DFT results

## Ba-doped m-ZrO₂ (P21/c), 3.12 cat% Ba, with 1.56% compensating O vacancies, epitaxial constraint: polar phase (111), biaxial strain +1%, orientation of lowest energy for this phase, 1 SQS, Zr₃₁BaO₆₃
r²SCAN+rVV10 results
mean Born effective charge of Ba: 2.91 e
mean Born effective charge of Zr: 5.31 e
mean Born effective charge of O: -2.66 e

## polar Pca2₁ ZrO₂ containing Ba on 3.12% of cation sites together with compensating O-site vacancies on 1.56% of O sites, fully relaxed Zr₃₁BaO₆₃ supercell, one special quasi-random structure
r²SCAN+rVV10 results
mean Born effective charge of Ba: 2.86 e
mean Born effective charge of Zr: 5.35 e
mean Born effective charge of O: -2.68 e

## polar Pca2₁ HfO₂ containing Ba on 6.25% of cation sites together with compensating O-site vacancies on 3.12% of O sites, (001) film, 0% biaxial strain, one Hf₃₀Ba₂O₆₂ SQS
r²SCAN+rVV10 results
mean Born effective charge of Ba: 2.86 e
mean Born effective charge of Hf: 5.16 e
mean Born effective charge of O: -2.59 e

## polar Pca2₁ Hf₀.₂₅Zr₀.₇₅O₂ containing Ba on 6.25% of cation sites together with compensating O-site vacancies on 3.12% of O sites, fully relaxed Zr₂₃Hf₇Ba₂O₆₂ supercell, one special quasi-random structure
r²SCAN+rVV10 results
mean Born effective charge of Ba: 2.85 e
mean Born effective charge of Zr: 5.30 e
mean Born effective charge of Hf: 5.25 e
mean Born effective charge of O: -2.65 e

## polar orthorhombic (Pca21) Hf0.5Zr0.5O2 with Ba on 6.25% of the cation sites and compensating vacancies on 3.12% of the O sites, (111) film at -2% biaxial strain, one quasi-random Hf15Zr15Ba2O62 cell
r²SCAN+rVV10 results
mean Born effective charge of Ba: 2.87 e
mean Born effective charge of Hf: 5.21 e
mean Born effective charge of Zr: 5.28 e
mean Born effective charge of O: -2.63 e

## tetragonal (P42/nmc) Hf0.5Zr0.5O2 with Ba on 3.12% of the cation sites and compensating vacancies on 1.56% of the O sites, clamped to the polar phase's (111) plane at -1% biaxial strain, in its own lowest orientation, one quasi-random Zr16Hf15BaO63 cell
r²SCAN+rVV10 results
remark: the tetragonal cell is distorted, and is tetragonal only on average
mean Born effective charge of Ba: 2.79 e
mean Born effective charge of Hf: 5.25 e
mean Born effective charge of Zr: 5.39 e
mean Born effective charge of O: -2.66 e